First-principles data

compound; space group; case; theory; remark; result
rock-salt magnesium monoxide; -; P interstitial (P_i), in the energetically most favorable arrangement on its migration route; hybrid DFT (HSE06); not checked against measurements; "minimum eigenvalue of the elastic dipole tensor P(q = -1), electron chemical potential at the VBM (positive for a defect that expands the host) 33.7 eV; elastic dipole P_mid (intermediate eigenvalue, positive for outward expansion of the crystal), charge -1, EF = VBM 38.8 eV; elastic dipole tensor, max. principal value (q = -1, EF at VBM, > 0 for expansion) 38.8 eV"
a-InGaZnO4 (cooling rate 3 K/ps); -; Ga atom (bonded to 4 O at 1.83 to 1.86 Å) (the higher in coupling of 2 such), no defects, quench #7; HSE06 on r2SCAN geometries; "such values missed their lab check; a learned potential made the glass"; C_Q(⁷¹Ga) 13.3 MHz
one Zr atom on free-standing monolayer h-BN with a four-atom hole (one B and its three neighbours); -; where it lands; r2SCAN+rVV10; this method missed its lab check; out-of-plane distance from the center plane of the sheet 0.01 Å
dissociative electron attachment to gas-phase MoO2F yielding F⁻ and MoO2; -; -; B2GP-PLYP-D3(BJ)//ωB97X-D3(BJ); not checked against measurements; Eth (thermochemical, 0 K) 2.52 eV
gas-phase dissociation Si(vinyl)F2 → SiF2 + C2H3; -; -; CCSD(T)//ωB97X-D3(BJ); not checked against measurements; bond strength (BDE, 0 K) 2.06 eV
methylated amorphous SiO2 with 2.8 Si-CH3/nm² and 1.4 OH/nm² (model of SiOCH); -; reaction OH* + iPrOH → OiPr* + H2O (iPrOH = isopropanol), 1.45 nm² supercell, gas pressure 10 Pa; transition-state theory on r2SCAN+rVV10; "this method missed its lab check on sticking probabilities; one patch of a glass that a learned potential made; the slab may have a lower form"; "log10 of the site-normalised net rate (s⁻¹) at 150 °C, parallel reactions not considered -7.2; log10 of the site-normalised net rate (s⁻¹) at 250 °C, parallel reactions not considered -6.1; log10 of the site-normalised net rate (s⁻¹) at 350 °C, parallel reactions not considered -5.3; log10 of the site-normalised net rate (s⁻¹) at 450 °C, parallel reactions not considered -4.7"
wurtzite zinc monoxide; P6_3mc, no. 186; vacancy-Sn pair (VZn–SnZn), q = +1, S = 1/2, approximately C1 symmetry; r2SCAN on HSE06 geometries; -; "total oxygen spin population 0.92 electrons; total tin spin population 0.00 electrons; total zinc spin population 0.08 electrons"
4H-carborundum; -; Li-on-C substitution (LiC), polytype 4H, site C(k), defect charge -1, Li off-site after relaxation, similar to interstitial + adjacent vacancy, free-carrier scattering excluded, 1E20 defects/cm3, temperature 300 K, relaxation-time approx.; PBEsol (partly with r2SCAN force constants) + T-matrix and Boltzmann transport; "the same calculation in r2SCAN missed its lab check on dopants that give free carriers; the defect's scattering is probably a little low; from a small supercell, whose images affect the defect strongly"; "frequency below which phonons contribute 50% of κL 2.6 THz; phonon MFP at 50% thermal conductivity accumulation 1400 nm"
bare W(110); -; "reaction HfCpCl3 → C5H4Cl3Hf* + H* (by C-H scission; HfCpCl3 = trichloro(cyclopentadienyl)hafnium) at a full inhibitor layer of bis(dimethylamino)dimethylsilane (bound by SiMe2(NMe2)2 → SiC4H12N* + C2H6N*; 1.3 per nm²), 1.48 nm² cell, gas at 10 Pa"; transition-state theory on rev-vdW-DF2//r2SCAN+rVV10; "not checked against measurements; assumes that the H is carried off; the inhibitors move aside, over an unknown barrier; with estimated vibrations"; "log10 of the site-normalised net rate (s⁻¹) at 150 °C, parallel reactions not considered -14.3; log10 of the site-normalised net rate (s⁻¹) at 250 °C, parallel reactions not considered -11.9; log10 of the site-normalised net rate (s⁻¹) at 350 °C, parallel reactions not considered -10.2"
PH3 on clean β-Mo2N(001); -; coverage 0.69 per nm², reacted: split into PH (on Mo) and 2 × H (on Mo), 2 P-H bonds opened; r2SCAN+rVV10; "this method missed its lab check; the surface is metastable, as it has a lower form; other products may be lower"; energy of reactive adsorption from the gas phase, negative for exothermic adsorption -3.35 eV
adlayer of SiH on the Si termination of C54-structured TiSi2(111); -; periodic surface cell of 1.36 square nanometres; r2SCAN+rVV10//rev-vdW-DF2; "not checked against measurements; the surface itself rearranges; lies above a mixture of thinner and denser layers in rev-vdW-DF2"; mean formation energy per adsorbate at 2.2 per nm², against SiH4(g) and H2(g) -0.27 eV
amorphous InGaZnO_x (In/Ga/Zn molar ratio 1/3/6); -; "O atom (neighbours Zn at 1.88 Å (which has 3 O), Ga at 1.97 Å (4 O), Zn at 2.04 Å (4 O), Zn at 2.07 Å (4 O); 2.38 Å from the defect) at an O vacancy (charge +2; the missing O was bonded to 1 Ga and 3 Zn; nearest metals Ga at 2.1 Å, Zn at 2.4 Å, Zn at 2.4 Å, Zn at 2.6 Å and Zn at 2.9 Å), broadening = 1 eV, energy calibrated to expt. ZnO peak"; r2SCAN with a full core hole; "not checked against measurements; a learned potential made the glass; includes a lasting rearrangement of the glass"; "O K-edge absorption intensity at the top of peak 1 of 2 (as a cross section) 1.12 Mb; absolute height of the 2nd of 2 peaks in the oxygen K-edge absorption spectrum 1.11 Mb"
wz-GaN:Ca,Nb with 16.7% Ca and 8.33% Nb as percentages of all cation sites; -; 0 GPa, Ga36Ca8Nb4N48 quasirandom supercell, single configuration, one polar domain; DFT (PBEsol); the same calculation in r2SCAN+rVV10 missed its lab check; "piezoelectric strain coefficient d33 7.3 pm/V; piezoelectric strain coefficient d31 -3.2 pm/V; piezoelectric strain coefficient d15 -4.8 pm/V; effective thin-film piezoelectric constant d33,f, clamped in plane, along c 4.53 pm/V"
h-boron nitride; P6_3/mmc, no. 194; H-H pair (H_i–H_i), at the measured lattice, charge +1, spin 1/2, about Cs symmetry, nucleus: B with 1 H at 1.34 Å and 3 N at 1.46 to 1.56 Å, 1.34 Å from the atom with the most spin; hybrid DFT (HSE06); this charge is never the stable one; "¹¹B nuclear quadrupole coupling eQV_zz/h -1.49 MHz; EFG asymmetry parameter η 0.62; Voronoi atomic spin population ρ 0.048 electrons; local s-channel spin population (PAW-sphere projection) 0.001 electrons; p-orbital spin population in the atom's PAW sphere 0.060 electrons"
GaLa3; Pm-3m, no. 221; relaxed using the r2SCAN functional; r2SCAN+SOC; the lattice has imaginary phonons at 295 K in one or more functionals; product of bulk resistivity and electron mean free path, ρ₀λ, for constant mean free path 11.2 ×10⁻¹⁶ Ω m²
breakup of the free negative ion WSF4⁻ into WF4 and S⁻ fragments; -; -; ωB97M-V//ωB97X-D3(BJ); not checked against measurements; dissociation energy (T = 0 K) 4.96 eV
gas-phase reaction CoCp(CO)(CNMe) → CoCp(CO) + CNMe; -; CNMe: methyl isocyanide; CCSD(T)//PBE0-D3(BJ); a large T1 diagnostic; enthalpy of bond dissociation at 298 K 180.7 kJ mol⁻¹
gas-phase dissociative ionization e⁻ + iPrNH2 → CH3CHNH2⁺ + CH3 + 2 e⁻; -; parent molecule: isopropylamine; r2SCAN-D4//ωB97X-D3(BJ); -; Eth (thermochemical, 0 K) 8.90 eV
gas-phase reaction Mo(NtBu)2H2 → Mo(NtBu)2H + H; -; -; a collision-limit estimate on ωB97M-V//PBE0-D3(BJ); not checked against measurements; "maximum possible log10 k∞ at 200 °C, k∞ in s⁻¹ -16.1; maximum possible log10 k∞ at 300 °C, k∞ in s⁻¹ -10.3; maximum possible log10 k∞ at 400 °C, k∞ in s⁻¹ -6.3"
O2/Rh(211) adsorption system; -; -; optB88-vdW//rev-vdW-DF2; "the same calculation in rev-vdW-DF2 missed its lab check; some starts fell apart, so it may be short-lived"; "binding energy to the surface (negative if bound) -2.24 eV; ΔE_form (ref. H2O(g) and H2(g)) 2.53 eV"
gas-phase reaction InMe2Cl + NH3 → InMeCl(NH2) + CH4; -; -; transition-state theory on PBE0-D3(BJ); "not checked against measurements; the barrier from the reactants' complex may be much higher"; "log10 k_eff (s⁻¹) per molecule at 100 Pa co-reactant pressure and 200 °C -6.0; log10 k_eff (s⁻¹) per molecule at 100 Pa co-reactant pressure and 300 °C -4.4; log10 k_eff (s⁻¹) per molecule at 100 Pa co-reactant pressure and 400 °C -3.3"
bilayer of α-In2Se3 (fourfold side down) on α-In2Se3 (fourfold side up) in AcBbA CbBaC stacking; -; stacking listed bottom to top, anions in uppercase; r2SCAN+rVV10; not checked against measurements; "valence band maximum at 0.30 of the way from Γ to M relative to the upper vacuum level -6.702 eV; layer 1 character of the valence-band maximum (bottom layer = 1) 50 %; layer 2 character of the valence-band maximum (bottom layer = 1) 50 %; CBM at Γ vs. vacuum (top surface) -5.785 eV; layer 1 contribution to the CBM (layers counted from the bottom) 50 %; layer 2 contribution to the CBM (layers counted from the bottom) 50 %"
Ga-Zn-O in the amorphous phase (Ga:Zn at. ratio 1:2); -; "O atom (bonded to 1 Ga and 3 Zn; 3.17 Å from the defect) at interstitial H (charge +1; as a hydroxyl; nearest metals Ga at 2.4 Å, Zn at 2.5 Å, Zn at 2.5 Å, Zn at 2.6 Å and Zn at 2.8 Å)"; LAK on r2SCAN geometries; "such values missed their lab check; a learned potential made the glass; includes a lasting rearrangement of the glass"; ¹⁷O quadrupole coupling C_Q (eQV_zz/h) 1.52 MHz
p(2×1)-O/Mo(110) (0.5 ML, threefold hollow); -; Cl atom (bonded to 3 Mo of the surface) of reacted MoOCl4 (split into Cl3MoO (on Mo and O) and Cl (on Mo)), adsorbate coverage of 0.89 per nm²; r2SCAN ΔSCF on r2SCAN+rVV10 geometries; "its lab check passed, but had no case like this; other products may be lower"; Cl 2p3/2 core-level binding energy relative to EF (calibrated against one experimental peak) 198.88 eV